Relaxed structures from a DFT study of these cases:
- an O vacancy with added F near the interface of Al2O3 on GaN(0001)
- an O vacancy near the interface of Al2O3 on GaN(0001)

They can include metastable forms and reference structures, such as a clean host or a free molecule. Learned potentials proposed many of the starting structures, and made any amorphous part.

A periodic cell (Al52FGa75H4N75O78, net moment 1 μB), relaxed in r2SCAN:
285
Lattice="11.4785 0 0 -0.4415 11.47 0 -0.3313 -0.3754 23.6772" pbc="T T T"
N 7.858 5.494 0.031
N 0.79 10.081 0.024
N 8.737 2.455 0.105
N 2.524 3.999 0.06
N 10.952 4.78 0.131
N 6.534 0.169 0.227
N 0.332 1.685 0.183
N 4.748 6.262 0.176
N 6.954 8.553 0.153
N 3.901 9.359 0.198
N 1.681 7.056 0.25
N 10.037 7.836 0.292
N 9.156 10.892 0.271
Ga 5.153 1.479 0.668
Ga 2.153 2.19 0.698
Ga 7.349 3.734 0.677
Ga 10.471 3.003 0.778
Ga 4.308 4.46 0.75
Ga 1.227 5.236 0.805
Ga 9.571 6.002 0.81
Ga 6.556 6.748 0.784
Ga 3.475 7.566 0.832
Ga 0.338 8.351 0.836
Ga 5.665 9.829 0.839
Ga 2.538 10.623 0.751
Ga 10.965 11.336 0.799
Ga 8.295 0.73 0.851
Ga 8.678 9.089 0.89
N 5.178 1.44 2.653
N 2.106 2.199 2.665
N 10.494 2.969 2.722
N 7.388 3.727 2.669
N 4.301 4.486 2.707
N 1.223 5.259 2.741
N 6.526 6.785 2.735
N 2.533 10.619 2.707
N 10.947 11.371 2.736
N 8.281 0.69 2.774
N 9.604 6.013 2.753
N 3.431 7.559 2.761
N 0.347 8.327 2.766
N 8.715 9.091 2.807
N 5.642 9.853 2.767
Ga 3.426 0.934 3.342
Ga 5.633 3.211 3.334
Ga 6.5 0.185 3.37
Ga 0.348 1.694 3.36
Ga 8.717 2.482 3.374
Ga 2.543 3.971 3.362
Ga 10.935 4.747 3.389
Ga 7.833 5.494 3.368
Ga 4.757 6.267 3.364
Ga 1.665 7.04 3.398
Ga 10.05 7.802 3.395
Ga 6.95 8.566 3.414
Ga 3.862 9.354 3.379
Ga 0.788 10.108 3.404
Ga 9.172 10.884 3.402
N 6.51 0.177 5.319
N 3.417 0.93 5.301
N 0.338 1.687 5.316
N 8.728 2.465 5.329
N 5.636 3.218 5.294
N 2.534 3.978 5.32
N 10.933 4.745 5.34
N 7.838 5.51 5.319
N 4.752 6.283 5.316
N 1.655 7.037 5.343
N 10.051 7.803 5.344
N 3.859 9.35 5.327
N 0.774 10.099 5.345
N 9.173 10.877 5.348
N 6.957 8.583 5.354
Ga 5.179 1.443 5.949
Ga 4.309 4.493 5.93
Ga 11.379 -0.09 5.989
Ga 8.278 0.677 5.968
Ga 2.096 2.194 5.971
Ga 10.497 2.958 5.976
Ga 7.396 3.732 5.961
Ga 1.215 5.255 5.986
Ga 9.601 6.018 5.969
Ga 6.521 6.79 5.958
Ga 3.423 7.56 5.954
Ga 0.334 8.314 5.99
Ga 8.735 9.088 5.981
Ga 5.626 9.867 5.966
Ga 2.535 10.622 5.971
N -0.091 -0.105 7.945
N 8.279 0.665 7.925
N 5.166 1.447 7.899
N 2.086 2.191 7.937
N 10.502 2.948 7.939
N 7.4 3.735 7.918
N 4.308 4.505 7.878
N 9.593 6.015 7.922
N 6.53 6.812 7.906
N 3.414 7.567 7.906
N 0.334 8.305 7.947
N 8.749 9.088 7.934
N 5.621 9.882 7.917
N 2.519 10.619 7.921
N 1.204 5.255 7.959
Ga 8.726 2.446 8.547
Ga 5.622 3.224 8.515
Ga 2.56 3.975 8.528
Ga 4.757 6.297 8.489
Ga 6.962 8.615 8.525
Ga 3.852 9.358 8.536
Ga 6.499 0.203 8.567
Ga 3.417 0.918 8.569
Ga 0.329 1.661 8.61
Ga 10.892 4.742 8.575
Ga 7.83 5.525 8.565
Ga 1.665 7.048 8.575
Ga 10.05 7.783 8.584
Ga 0.775 10.079 8.607
Ga 9.18 10.876 8.583
N 4.768 6.32 10.418
N 6.467 0.263 10.526
N 3.397 0.904 10.532
N 8.729 2.446 10.493
N 5.617 3.241 10.459
N 2.593 3.97 10.495
N 7.799 5.532 10.539
N 10.048 7.752 10.543
N 6.966 8.668 10.467
N 3.841 9.372 10.48
N 9.201 10.885 10.536
N 0.321 1.622 10.609
N 10.86 4.739 10.559
N 1.686 7.018 10.575
N 0.783 10.015 10.577
Ga 1.209 5.2 10.995
Ga 2.105 2.191 11.116
Ga 10.466 2.923 11.136
Ga 7.387 3.714 11.052
Ga 4.364 4.557 11.057
Ga 6.495 6.871 11.077
Ga 3.477 7.59 11.08
Ga 8.755 9.109 11.088
Ga 5.61 9.936 11.068
Ga 8.267 0.666 11.194
Ga 5.111 1.521 11.189
Ga 0.321 8.233 11.236
Ga 2.52 10.595 11.2
Ga 9.525 6.019 11.275
Ga -0.524 11.264 11.298
H 8.293 0.602 12.73
O 1.079 4.973 12.843
O 7.326 3.35 12.885
O 4.813 4.796 12.905
O 6.554 7.381 12.861
O 3.9 7.545 12.892
O 9.038 8.973 12.931
O 5.3 10.053 12.888
O 4.681 1.991 13.014
O 1.877 2.362 12.958
O 10.436 2.979 13.104
O 0.193 7.844 13.145
O -0.261 10.689 13.114
O 2.532 10.798 13.088
O 9.037 6.151 13.156
Al 0.618 3.455 13.719
Al 8.119 7.674 13.666
Al 5.644 3.344 13.758
Al 5.288 8.449 13.786
Al 8.763 2.932 13.902
Al 4.08 6.089 13.877
Al 0.839 6.372 13.88
Al 4.121 10.968 13.973
Al 10.533 9.196 14.051
Al 3.038 2.329 14.329
Al 1.133 11.068 14.309
O 2.45 6.214 14.687
O 8.699 1.36 14.771
O -0.244 5.407 14.932
Al 9.391 5.781 14.92
O 6.929 8.646 14.858
O 5.61 0.486 15.011
O 4.182 3.604 14.991
O 4.246 9.459 14.986
O 5.031 6.855 15.13
O 9.577 7.68 15.13
O 0.503 0.738 15.22
O 3.179 0.694 15.15
O 6.697 3.003 15.236
O 1.496 3.094 15.248
O 8.995 4.079 15.178
O 0.719 9.526 15.242
O 9.45 10.295 15.22
Al 10.216 0.551 15.368
Al 7.078 1.204 15.596
O 7.551 5.986 15.713
Al 7.961 9.674 15.914
Al 6.487 7.339 16.137
Al 7.479 4.258 16.292
Al 2.559 6.483 16.393
Al 4.555 0.891 16.492
Al 0.738 2.076 16.589
O 7.252 11.105 16.568
O 10.405 1.651 16.749
Al 4.358 3.958 16.715
Al -0.051 5.309 16.701
Al 4.271 9.297 16.675
O 0.879 6.895 16.825
F 2.857 8.201 16.768
Al 0.758 8.89 16.868
O 9.798 5.915 17.027
Al 9.482 7.656 17.053
O 7.88 8.334 17.103
O 6.192 1.485 17.214
O 3.832 2.374 17.288
O 5.925 4.531 17.375
O 3.207 5.22 17.376
O 5.346 8.084 17.383
O 0.263 3.761 17.462
O 10.592 8.951 17.457
O 4.031 10.815 17.484
O 8.538 3.875 17.765
Al 9.534 2.477 17.998
Al 7.159 0.382 18.085
O 1.541 1.395 18.084
O 1.528 9.712 18.329
O 8.538 1.19 18.716
Al 9.063 5.388 18.733
Al 3.316 2.307 18.983
Al 1.555 -0.075 19.103
O 9.647 7.263 19.084
Al 5.073 7.686 19.099
Al 5.895 4.634 19.209
Al 10.222 9.303 19.178
Al 0.35 3.527 19.341
O 5.922 10.825 19.272
O -0.615 11.021 19.26
O 10.603 2.248 19.414
O 2.178 3.678 19.372
O 10.724 5.003 19.422
Al 2.931 5.325 19.401
O 4.638 6.013 19.387
O 1.657 6.635 19.43
O 3.729 8.827 19.377
O 8.671 10.171 19.391
Al 4.123 10.665 19.404
O 3.387 0.564 19.567
Al 9.907 0.537 19.668
O 4.827 3.256 19.671
O 7.533 5.216 19.711
Al 1.934 8.436 19.655
Al -0.22 6.688 19.866
O 6.501 8.117 19.948
Al 7.113 9.709 19.894
O 0.121 8.51 20.075
O 1.596 -0.335 21.079
O 6.747 2.086 21.321
O 0.535 3.65 21.282
O 3.047 5.147 21.302
O 3.98 10.607 21.323
O 9.356 0.659 21.394
O 3.392 2.265 21.514
O 5.799 4.776 21.515
O 2.048 8.621 21.466
Al 5.247 2.929 21.559
O 8.969 3.863 21.568
O 10.774 6.319 21.578
Al 3.144 0.44 21.675
Al 7.598 5.135 21.668
O 8.008 6.926 21.728
O 4.821 7.639 21.72
O 10.017 9.264 21.705
O 7.237 9.775 21.655
Al 0.482 9.579 21.771
Al 8.353 2.143 21.905
Al 2.233 3.637 21.851
Al 10.611 4.513 21.941
Al 6.627 8.078 21.908
Al 4.477 5.893 22.007
Al 3.66 8.994 22.036
Al 8.771 10.499 22.133
Al 9.611 7.531 22.153
H -0.029 1.292 22.839
H 6.244 -0.243 22.884
H 1.353 6.707 22.907
N 3.082 0.501 23.634
N 5.255 2.86 23.627

A periodic cell (Al52FGa75H4N75O78, charge +1), relaxed in r2SCAN:
285
Lattice="11.4785 0 0 -0.4415 11.47 0 -0.3313 -0.3754 23.6772" pbc="T T T"
N 7.839 5.482 0.041
N 0.775 10.069 0.033
N 8.726 2.441 0.11
N 2.513 3.987 0.088
N 10.935 4.774 0.136
N 6.941 8.538 0.147
N 6.526 0.159 0.233
N 0.321 1.672 0.19
N 4.729 6.247 0.16
N 3.894 9.349 0.207
N 1.669 7.046 0.255
N 10.024 7.819 0.292
N 9.135 10.866 0.284
Ga 5.146 1.47 0.674
Ga 2.145 2.175 0.702
Ga 7.34 3.72 0.674
Ga 2.526 10.611 0.748
Ga 10.46 2.994 0.769
Ga 4.298 4.453 0.754
Ga 1.21 5.227 0.805
Ga 9.557 5.991 0.807
Ga 6.534 6.736 0.77
Ga 3.466 7.554 0.823
Ga 0.324 8.339 0.832
Ga 5.659 9.817 0.835
Ga 10.948 11.322 0.792
Ga 8.287 0.718 0.851
Ga 8.664 9.065 0.887
N 5.174 1.436 2.666
N 2.103 2.193 2.675
N 10.492 2.965 2.723
N 7.384 3.721 2.675
N 4.297 4.483 2.717
N 1.218 5.256 2.747
N 6.517 6.78 2.732
N 2.528 10.616 2.712
N 10.942 11.367 2.737
N 8.277 0.686 2.779
N 9.599 6.008 2.757
N 3.426 7.554 2.759
N 0.343 8.323 2.768
N 8.71 9.083 2.81
N 5.638 9.85 2.769
Ga 3.422 0.93 3.343
Ga 5.63 3.209 3.333
Ga 6.498 0.181 3.367
Ga 0.344 1.69 3.355
Ga 8.717 2.479 3.367
Ga 2.539 3.969 3.359
Ga 10.931 4.742 3.384
Ga 7.827 5.492 3.358
Ga 4.751 6.266 3.359
Ga 1.661 7.037 3.392
Ga 10.048 7.797 3.387
Ga 6.945 8.561 3.405
Ga 3.858 9.35 3.369
Ga 0.783 10.106 3.399
Ga 9.168 10.878 3.394
N 6.511 0.183 5.32
N 3.419 0.937 5.308
N 0.343 1.694 5.318
N 8.733 2.47 5.327
N 5.637 3.224 5.298
N 2.535 3.983 5.324
N 10.937 4.747 5.342
N 7.841 5.515 5.314
N 4.751 6.288 5.316
N 1.656 7.04 5.343
N 10.057 7.808 5.339
N 6.959 8.587 5.349
N 3.858 9.355 5.325
N 0.777 10.106 5.346
N 9.178 10.883 5.346
Ga 5.182 1.45 5.947
Ga 7.402 3.736 5.949
Ga 4.309 4.499 5.926
Ga 6.523 6.795 5.944
Ga 3.424 7.566 5.948
Ga 11.385 -0.082 5.985
Ga 8.282 0.683 5.956
Ga 2.098 2.203 5.97
Ga 10.502 2.963 5.973
Ga 1.218 5.26 5.983
Ga 9.605 6.024 5.956
Ga 0.339 8.321 5.981
Ga 8.741 9.093 5.965
Ga 5.627 9.871 5.951
Ga 2.538 10.629 5.969
N -0.075 -0.083 7.947
N 8.288 0.678 7.916
N 5.177 1.462 7.904
N 2.096 2.211 7.943
N 10.515 2.959 7.941
N 7.414 3.744 7.907
N 4.313 4.516 7.88
N 9.607 6.03 7.91
N 6.537 6.821 7.892
N 3.419 7.577 7.903
N 0.348 8.32 7.94
N 8.766 9.101 7.919
N 5.627 9.89 7.902
N 2.531 10.638 7.926
N 1.214 5.265 7.963
Ga 6.511 0.206 8.547
Ga 8.738 2.457 8.541
Ga 5.638 3.246 8.504
Ga 2.57 3.992 8.541
Ga 7.843 5.538 8.538
Ga 4.766 6.309 8.482
Ga 6.978 8.627 8.494
Ga 3.861 9.367 8.529
Ga 3.424 0.94 8.567
Ga 0.346 1.682 8.616
Ga 10.9 4.757 8.569
Ga 1.671 7.06 8.574
Ga 10.066 7.798 8.57
Ga 0.786 10.092 8.601
Ga 9.192 10.893 8.562
N 4.782 6.337 10.411
N 6.995 8.688 10.427
N 6.486 0.256 10.51
N 3.411 0.949 10.542
N 8.748 2.462 10.491
N 5.646 3.273 10.451
N 2.605 3.998 10.522
N 10.866 4.762 10.547
N 7.817 5.552 10.501
N 10.076 7.777 10.53
N 3.853 9.382 10.474
N 9.221 10.916 10.513
N 0.352 1.665 10.633
N 1.689 7.035 10.572
N 0.8 10.043 10.575
Ga 7.419 3.746 11.037
Ga 1.208 5.225 11.017
Ga 6.52 6.89 11.039
Ga 5.16 1.535 11.121
Ga 10.479 2.957 11.148
Ga 4.387 4.583 11.074
Ga 3.482 7.595 11.082
Ga 8.78 9.136 11.057
Ga 5.633 9.922 11.052
Ga 8.284 0.678 11.182
Ga 2.122 2.234 11.16
Ga 0.342 8.262 11.244
Ga 2.544 10.622 11.18
Ga -0.07 -0.17 11.278
Ga 9.532 6.05 11.251
H 8.276 0.608 12.716
O 6.593 7.422 12.796
O 7.401 3.448 12.89
O 4.796 4.807 12.935
O 1.03 4.986 12.85
O 3.843 7.515 12.891
O 9.091 9.035 12.893
O 5.329 9.962 12.874
O 4.818 2.063 12.951
O 1.974 2.423 13.091
O 10.47 3 13.105
O 9.003 6.203 13.097
O -0.243 10.807 13.096
O 2.581 10.898 13.059
O 0.254 7.929 13.179
Al 8.137 7.759 13.627
Al 5.75 3.445 13.755
Al 0.641 3.472 13.786
Al 5.309 8.348 13.788
Al 8.81 2.96 13.918
Al 4.02 6.091 13.924
Al 0.826 6.401 13.91
Al 4.163 10.788 13.948
Al 10.569 9.287 14.034
Al 3.419 2.16 14.104
Al 1.578 -0.182 14.277
O 8.689 1.377 14.74
O 2.424 6.036 14.727
O 6.958 8.648 14.835
O 5.535 0.464 14.941
O -0.385 5.544 14.866
Al 9.303 5.837 14.856
O 4.227 3.491 15.019
O 5.137 6.863 14.993
O 4.207 9.352 14.977
O 3.085 0.73 15.145
O 0.421 1.057 15.063
O 9.533 7.713 15.112
O 6.747 3.011 15.236
O 9.108 4.071 15.233
O 9.467 10.295 15.195
Al 10.172 0.548 15.333
O 0.69 9.828 15.265
O 1.234 3.548 15.53
Al 7.046 1.16 15.555
O 7.531 5.927 15.647
Al 7.984 9.645 15.915
Al 6.495 7.317 16.103
Al 2.132 5.098 16.205
Al 7.557 4.231 16.35
Al 4.503 0.75 16.486
O 7.253 11.097 16.511
Al -0.381 4.918 16.585
Al 0.585 1.992 16.683
F 2.408 8.322 16.721
Al 4.026 9.082 16.659
Al 4.578 3.7 16.771
O 10.34 1.28 16.899
Al 0.883 9.307 16.91
O 6.15 1.415 17.148
O 0.92 5.904 17.092
O 9.669 5.869 17.058
Al 9.539 7.623 17.052
O 7.904 8.3 17.098
O 3.831 2.199 17.307
O 5.256 7.979 17.315
O 6.04 4.447 17.425
O 3.365 4.849 17.393
O 10.761 8.843 17.449
O 3.944 10.682 17.422
O -0.234 3.43 17.573
O 8.555 3.781 17.811
Al 7.154 0.357 18.053
O 1.484 1.328 18.083
Al 9.621 2.41 18.053
O 1.549 9.85 18.481
O 8.484 1.17 18.763
Al 9.045 5.334 18.761
Al 3.284 2.283 18.981
Al 5.037 7.629 19.046
O 9.685 7.264 19.082
Al 1.492 -0.038 19.239
Al 5.879 4.617 19.249
Al 10.221 9.221 19.184
O 5.875 10.779 19.205
O 2.067 3.614 19.33
Al 2.892 5.259 19.291
O 3.704 8.775 19.336
O 8.64 10.093 19.338
Al 4.063 10.618 19.35
O -0.657 10.948 19.33
O 4.607 5.969 19.372
Al 0.252 3.442 19.457
O 10.667 4.937 19.52
O 1.676 6.618 19.492
O 3.365 0.564 19.604
O 10.567 2.116 19.579
Al 9.832 0.44 19.691
O 4.783 3.234 19.658
O 7.523 5.195 19.733
Al 1.929 8.406 19.679
Al -0.183 6.637 19.843
O 6.458 8.07 19.914
Al 7.068 9.667 19.852
O 0.129 8.483 20.105
O 1.559 -0.297 21.148
O 6.712 2.072 21.342
O 0.516 3.607 21.345
O 3.033 5.083 21.274
O 3.968 10.579 21.305
O 9.276 0.588 21.418
O 3.383 2.256 21.546
O 5.779 4.753 21.502
O 2.043 8.641 21.485
Al 5.214 2.913 21.559
O 8.943 3.839 21.596
O 10.783 6.312 21.587
O 7.198 9.733 21.623
Al 3.153 0.427 21.677
Al 7.582 5.11 21.672
O 7.995 6.903 21.729
O 4.799 7.617 21.725
O 9.99 9.241 21.713
Al 0.461 9.57 21.768
Al 8.329 2.109 21.896
Al 2.219 3.619 21.879
Al 10.586 4.512 21.933
Al 6.602 8.044 21.884
Al 4.438 5.868 21.973
Al 3.657 8.983 22.042
Al 9.605 7.506 22.142
Al 8.723 10.446 22.146
H -0.031 1.279 22.846
H 6.233 -0.248 22.889
H 1.332 6.695 22.912
N 3.081 0.489 23.65
N 5.243 2.851 23.647

A periodic cell (Al52FGa75H4N75O78, charge +1), relaxed in r2SCAN:
285
Lattice="11.4785 0 0 -0.4415 11.47 0 -0.3313 -0.3754 23.6772" pbc="T T T"
N 7.862 5.499 0.041
N 0.796 10.094 0.05
N 8.744 2.456 0.113
N 2.528 4.009 0.057
N 10.957 4.785 0.122
N 6.535 0.174 0.237
N 0.334 1.692 0.195
N 4.748 6.267 0.181
N 6.959 8.557 0.165
N 3.9 9.367 0.199
N 1.682 7.067 0.26
N 10.042 7.839 0.307
N 9.159 10.904 0.289
Ga 5.154 1.485 0.669
Ga 2.154 2.207 0.701
Ga 7.356 3.74 0.678
Ga 4.309 4.467 0.748
Ga 10.476 3.014 0.777
Ga 1.228 5.244 0.797
Ga 9.579 6.005 0.807
Ga 6.556 6.752 0.783
Ga 3.478 7.575 0.831
Ga 0.341 8.361 0.844
Ga 5.663 9.831 0.836
Ga 2.543 10.632 0.756
Ga 10.969 11.344 0.81
Ga 8.295 0.735 0.859
Ga 8.681 9.095 0.893
N 5.179 1.447 2.662
N 2.106 2.209 2.674
N 10.497 2.977 2.727
N 7.391 3.733 2.675
N 4.302 4.493 2.712
N 1.225 5.267 2.743
N 6.527 6.791 2.741
N 2.535 10.627 2.718
N 10.949 11.379 2.75
N 8.282 0.697 2.784
N 9.608 6.019 2.758
N 3.433 7.567 2.767
N 0.349 8.335 2.778
N 8.717 9.098 2.815
N 5.643 9.859 2.772
Ga 3.426 0.943 3.342
Ga 5.635 3.219 3.332
Ga 6.501 0.19 3.371
Ga 0.349 1.702 3.362
Ga 8.72 2.49 3.373
Ga 2.544 3.982 3.362
Ga 10.938 4.755 3.389
Ga 7.836 5.502 3.366
Ga 4.758 6.275 3.362
Ga 1.667 7.047 3.398
Ga 10.052 7.808 3.396
Ga 6.951 8.573 3.413
Ga 3.864 9.362 3.38
Ga 0.79 10.116 3.41
Ga 9.173 10.889 3.405
N 6.509 0.185 5.324
N 3.414 0.938 5.305
N 0.337 1.693 5.322
N 8.729 2.474 5.331
N 5.635 3.228 5.296
N 2.532 3.987 5.325
N 10.933 4.754 5.345
N 7.838 5.52 5.321
N 4.751 6.293 5.319
N 1.654 7.046 5.348
N 10.052 7.811 5.35
N 3.859 9.36 5.333
N 6.956 8.591 5.359
N 0.773 10.106 5.355
N 9.173 10.882 5.353
Ga 5.176 1.452 5.944
Ga 4.309 4.503 5.926
Ga 11.378 -0.085 5.994
Ga 8.281 0.684 5.963
Ga 2.094 2.202 5.97
Ga 10.499 2.966 5.974
Ga 7.397 3.741 5.956
Ga 1.215 5.265 5.987
Ga 9.6 6.028 5.969
Ga 6.521 6.798 5.958
Ga 3.422 7.57 5.952
Ga 0.333 8.321 5.996
Ga 8.734 9.094 5.983
Ga 5.626 9.873 5.967
Ga 2.533 10.631 5.974
N 8.286 0.672 7.919
N 5.161 1.457 7.894
N 2.083 2.196 7.936
N 10.507 2.954 7.936
N 7.401 3.743 7.913
N 4.306 4.517 7.877
N 9.591 6.026 7.924
N 6.528 6.819 7.91
N 3.413 7.578 7.906
N 8.746 9.091 7.939
N 5.62 9.889 7.923
N 2.515 10.628 7.927
N -0.096 -0.101 7.953
N 1.204 5.267 7.963
N 0.33 8.311 7.958
Ga 6.504 0.22 8.546
Ga 8.728 2.455 8.536
Ga 5.622 3.235 8.504
Ga 2.558 3.98 8.52
Ga 4.753 6.31 8.489
Ga 6.963 8.62 8.531
Ga 3.847 9.367 8.536
Ga 3.413 0.928 8.571
Ga 0.329 1.664 8.612
Ga 10.889 4.75 8.567
Ga 7.829 5.532 8.566
Ga 1.669 7.061 8.581
Ga 10.044 7.791 8.597
Ga 0.771 10.086 8.614
Ga 9.175 10.876 8.591
N 5.615 3.255 10.443
N 4.76 6.337 10.422
N 6.481 0.29 10.498
N 3.391 0.915 10.534
N 8.734 2.46 10.477
N 2.587 3.975 10.482
N 10.859 4.744 10.542
N 7.797 5.539 10.542
N 6.956 8.674 10.479
N 3.835 9.387 10.486
N 9.185 10.875 10.549
N 0.319 1.62 10.61
N 1.698 7.036 10.585
N 10.037 7.758 10.558
N 0.775 10.022 10.587
Ga 7.384 3.717 11.045
Ga 4.355 4.566 11.03
Ga 1.209 5.212 10.978
Ga 5.608 9.973 11.021
Ga 2.099 2.204 11.138
Ga 10.471 2.928 11.124
Ga 6.492 6.872 11.081
Ga 3.489 7.609 11.107
Ga 8.74 9.103 11.141
Ga 8.272 0.686 11.183
Ga 5.119 1.528 11.17
Ga 0.314 8.237 11.245
Ga 2.51 10.61 11.203
Ga 9.53 6.014 11.282
Ga -0.544 11.26 11.306
H 8.336 0.67 12.723
O 1.052 4.99 12.8
O 5.313 10.17 12.843
O 7.311 3.323 12.87
O 4.803 4.821 12.877
O 6.547 7.361 12.88
O 3.993 7.602 12.934
O 4.715 1.955 12.981
O 1.847 2.41 12.967
O 8.979 8.922 12.989
O 10.418 2.963 13.088
O 0.169 7.826 13.131
O -0.344 10.657 13.121
O 2.495 10.783 13.101
O 9.065 6.08 13.163
Al 5.578 3.37 13.707
Al 0.567 3.531 13.748
Al 8.118 7.559 13.726
Al 5.36 8.595 13.697
Al 8.762 2.906 13.864
Al 4.083 6.1 13.875
Al 0.843 6.371 13.876
Al 4.08 11.018 13.98
Al 10.507 9.127 14.093
Al 1.066 11.013 14.298
Al 2.94 2.345 14.382
O 2.448 6.224 14.598
O 8.609 1.336 14.828
O -0.198 5.281 14.879
O 6.852 8.495 14.917
O 5.588 0.509 15.035
O 4.121 3.586 14.962
Al 9.447 5.703 14.951
O 4.389 9.496 14.991
O 9.607 7.642 15.119
O 0.478 0.702 15.209
O 3.176 0.71 15.16
O 6.596 3.119 15.201
O 8.982 4.01 15.173
O 0.657 9.489 15.211
O 1.45 3.082 15.258
O 9.309 10.297 15.348
Al 10.191 0.53 15.377
O 4.79 6.537 15.446
Al 6.964 1.414 15.502
O 7.54 5.943 15.594
Al 7.914 9.479 16.008
Al 6.405 7.166 16.199
Al 7.478 4.27 16.282
Al 2.872 6.616 16.275
Al 4.514 0.946 16.507
Al 0.72 2.075 16.601
Al 5.002 9.689 16.606
O 10.401 1.698 16.687
Al 4.357 4.044 16.677
Al 0.118 5.291 16.662
O 1.021 6.85 16.71
F 2.832 8.341 16.675
Al 0.945 8.797 16.825
O 6.705 10.51 16.752
O 9.896 5.824 16.948
Al 9.585 7.562 17.089
O 7.93 8.102 17.123
O 6.317 1.507 17.156
O 3.899 2.433 17.308
O 5.944 4.594 17.372
O 3.192 5.25 17.377
O 5.364 8.114 17.385
O 10.719 8.857 17.426
O 0.308 3.751 17.484
O 4.117 10.91 17.524
O 8.518 3.857 17.758
Al 9.491 2.438 17.953
Al 7.083 0.282 18.06
O 1.553 1.395 18.058
O 1.547 9.726 18.366
O 8.577 1.012 18.519
Al 9.098 5.34 18.735
Al 3.36 2.34 19.006
O 9.686 7.16 19.017
Al 1.58 -0.069 19.086
Al 5.051 7.718 19.089
Al 10.308 9.336 19.09
Al 5.9 4.666 19.219
O -0.601 11.045 19.206
Al 0.345 3.483 19.339
Al 2.913 5.347 19.346
O 10.536 2.229 19.382
O 2.188 3.673 19.398
O 4.635 6.034 19.384
O 1.633 6.646 19.424
O 8.711 10.091 19.379
Al 4.11 10.672 19.44
O 5.922 10.852 19.384
O 10.726 4.947 19.482
O 3.729 8.842 19.463
Al 9.895 0.501 19.631
O 3.382 0.59 19.58
O 4.862 3.265 19.68
O 7.553 5.201 19.717
Al 1.924 8.449 19.665
Al -0.214 6.668 19.867
Al 7.137 9.698 19.914
O 6.484 8.122 19.96
O 0.092 8.508 20.084
O 1.577 -0.317 21.091
O 6.756 2.09 21.329
O 0.531 3.589 21.292
O 3.038 5.166 21.293
O 9.334 0.644 21.357
O 3.955 10.631 21.358
O 3.414 2.278 21.526
O 5.803 4.791 21.523
O 2.022 8.624 21.485
Al 5.26 2.939 21.563
O 8.969 3.857 21.582
O 10.781 6.321 21.587
Al 3.128 0.456 21.687
Al 7.607 5.138 21.664
O 8.02 6.93 21.733
O 7.264 9.761 21.672
Al 2.24 3.647 21.83
O 4.823 7.645 21.752
O 10.038 9.274 21.766
Al 0.471 9.59 21.786
Al 8.36 2.141 21.91
Al 10.618 4.506 21.913
Al 6.628 8.075 21.912
Al 4.469 5.902 22.002
Al 3.647 8.997 22.024
Al 8.785 10.499 22.148
Al 9.623 7.537 22.164
H 6.244 -0.235 22.893
H -0.018 1.301 22.851
H 1.353 6.724 22.918
N 5.263 2.866 23.64
N 3.078 0.517 23.653
